Calculated properties

reaction Ru(Me-amd)2(CO)2* → Ru(Me-amd)2(CO)* + CO* on Ru(0001) precovered with 23.9 B per nm², 1.59 nm² cell, Me-amd: N,N'-dimethylacetamidinate by rev-vdW-DF2 (remark: the barrier may be too high, as the path starts above the reactants' lowest state; the surface itself rearranges; the search may have missed a lower arrangement of the layer) => TS Ru···C distance (bond cleavage) 3.11 angstrom, rigid-slab imaginary frequency at the first-order saddle point, given as a positive number 41 cm-1, net Bader charge of the adsorbate at the transition state -2.99 e, ZPE difference between transition state and initial state -0.05 eV
[Ru(C₅H₇O₂)(OH)₃(H₂O)]⁰(aq), octahedral, triplet, ligand bound by 2 carbonyl O; ligand, in any protonation state: acetylacetonate by B3LYP-D4/C-PCM with no outer waters => shortest bond length from Ru to the ligand's carbonyl O 1.991 Å, longest bond length from Ru to the ligand's carbonyl O 2.044 Å, Ru–O(hydroxo) bond length 1.944 angstrom, Ru–O(water) bond distance 2.122 angstrom
*CH₂C(CH)CH₂ → *CH₂C(C)CH₂ + *H on the Al/Ru-terminated RuAl(110) facet by r²SCAN+rVV10//rev-vdW-DF2 (remark: the same calculation in rev-vdW-DF2 missed its lab check; the slab's lower magnetic state isn't used) => activation energy (Ea) relative to the adsorbed reactant state 0.63 eV
clean Pt(111), ordered monolayer of the sulfonic acid C12H26O3S (R-SO3H → RSO3* + ½ H2, R = dodecyl), 5 molecules per square nanometre, with 1 in the computational cell by optB88-vdW on rev-vdW-DF2 geometries (remark: this kind of calculation missed its lab check; such changes were mostly too negative; noisy by about 0.05 eV; includes a rearrangement of the surface) => ΔWF upon coating -2.43 eV
gas-phase reaction AuMe3(NCMe) → AuMe3 + MeCN, NCMe: acetonitrile by a collision-limit estimate on CCSD(T)//PBE0-D3(BJ) (remark: not checked against measurements) => upper limit of log10 k∞ (k∞ in s⁻¹) at 200 °C 8.7, upper limit of log10 k∞ (k∞ in s⁻¹) at 300 °C 10.3, upper limit of log10 k∞ (k∞ in s⁻¹) at 400 °C 11.4
a single Hf adatom on Nb(110) by r²SCAN+rVV10 => d_min(adatom–Nb) at the saddle point of the lowest-energy hopping path 2.60 angstrom, height h at the TS of the most favorable hop, above the top atom of the clean surface 1.99 angstrom, Bader charge at the transition state for the most favourable hop 0.28 e, magnitude of the Hirshfeld atomic spin population N↑ − N↓ of the adatom at the easiest hop's saddle point 0.00 μB
rhombohedral perovskite LaAlO₃, point defect Hf_Al, charge +1, atom: Al with 6 O at 1.90 to 1.91 Å, 5.4 Å from the defect by PBEsol ΔSCF on r²SCAN geometries (remark: such values missed their lab check, which had only other elements) => Al 2p core-level shift relative to the perfect crystal 0.09 eV
Co (Fm3̄m), shear plane (111), shear direction [1̄1̄2], remaining stresses zero by PBEsol (remark: this method missed its lab check; the functionals may not fail in the same way; in PBEsol an instability sets in before the peak) => theoretical shear strength at the first true-stress peak 19.6 GPa, ratio of ideal shear strength to shear modulus 0.216
CH₂CCHC(CH₂)O* → CH₂CCHCCH₂* + O* on Al/Cu-terminated η2-CuAl(001) (axes b < c < a) by RPBE//rev-vdW-DF2 (remark: not checked against measurements) => ΔEr (each adsorbed species calculated separately) -0.29 eV
sinoite (Si₂N₂O), point defect B_Si, μ_tot(q = 0) = 1 μB, μ_tot(q = -1) = 0 μB by r²SCAN (remark: from an extrapolated curve; such values missed their lab check) => Franck–Condon relaxation energy in charge state 0 after a vertical transition from charge state -1 0.44 eV, Huang–Rhys factor in charge state 0, starting from the geometry of charge state -1 5.8
splitting of adsorbed cyclo[CH(SiCl)CHCHCHCH] into surface-bound cyclopentadienyl and SiCl on the silicon-terminated (210) face of HfSi (lattice constants b < c < a) by rev-vdW-DF2 (remark: this method missed its lab check; the saddle has no imaginary mode on a rigid slab) => activation energy (Ea) relative to the adsorbed reactant state 0.59 eV
fluorine adatom on zinc (0001) by r²SCAN+rVV10 (remark: not checked against measurements) => adsorption energy relative to the free atom (negative = bound) -4.090 eV